| Formula | Symmetry | System | Theory | Remark | Result |
|---|---|---|---|---|---|
| SrNiO3 | P63mc | (10-10) surface, 4.6 Å film | r²SCAN | - | conduction band minimum below the vacuum level 2.65 eV |
| Ca4PBr5 | C2/m, No. 12 | (010) slab, film 6.2 angstroms in thickness | MGGAC | - | ionization potential (IP) 4.31 eV |
| Bi3AsSe3 | P21/m, No. 11 | - | GGA-PBEsol | without LO-TO splitting | highest-frequency Γ mode without LO–TO splitting 183 cm⁻¹ |
| TaOCl2Br | C2/m | Se substituting for Cl (2-fold site), 1 in 12 | LDA | - | substitutional energy 2.86 eV |
| Zr6Hf2AsP7 | P4/mmm, No. 123 | distant dopant pair | GGA-PBEsol | - | electronic density of states near the Fermi level (within about 0.4 eV) 0.439 states/eV per atom; E(pair) − E(isolated defects) 0.080 eV |
| Ga4Ni3Sr3 | R3m, No. 160 | - | vdW-DF2 | doubtful: it includes the strain energy of another functional's geometry | heat of formation -0.43 eV/atom |
| B2AsP | P-4m2, No. 115 | - | GGA-PBEsol | - | atomic volume 12.5 Å³/atom |
| Pb2CdSeTe2 | Imm2 | (010) surface, 12.4 Å film | r2SCAN+SOC | - | conduction band minimum below the vacuum level 4.06 eV |
| TlNa2As | P21/m, No. 11 | substitutional lithium on the sodium site (Li_Na) (next to 4 As, 5 Na and 3 Tl), 1 out of 24 | r2SCAN+rVV10 | - | substitutional energy -0.16 eV |
| Sr2Au3Ga6 | P31m | neutral Ga interstitial, 33-atom cell, from the pure elements | GGA-PBEsol | - | energy of formation 0.88 eV |
| VBa2O4 | I4/mmm, No. 139 | - | r²SCAN | - | cell length a 4.034 angstrom; c-axis lattice parameter 13.05 angstrom; density 6.095 g/cc; mean nearest-neighbour distance 2.163 angstrom; minimum nearest-neighbour distance 1.885 angstrom |
| Al3NiRu4Ge2 | C2/m, No. 12 | - | r²SCAN | - | average bond length from Ge to its 8 closest atoms 2.553 angstrom; average bond length from Al to its 8 closest atoms 2.581 angstrom |
| Sr2AgZn | Amm2 | - | GGA-PBEsol | - | heat of formation -0.23 eV/atom |
| ordered Hf0.6Ti0.4C | Immm, No. 71 | - | MACE-MPA-0 (machine-learned potential) | - | min. optical phonon freq. at Γ (imag. as negative) 125.9 cm⁻¹ |
| cubic barium stannate | Pm-3m, No. 221 | substitutional lithium on the tin site (Li_Sn), 1 out of 8 | r2SCAN+D3(BJ) | - | total magnetic moment per cell 3 Bohr magnetons; maximum local spin moment 0.293 Bohr magnetons |
| Bi3Ca5O12 | P-62m, No. 189 | neutral calcium vacancy (V_Ca) (7-fold site), simulation box of 40 atoms | r²SCAN | - | average nearest-neighbor outward relaxation at the defect site 0.161 angstrom; maximum host-atom displacement Δr_max 0.227 angstrom |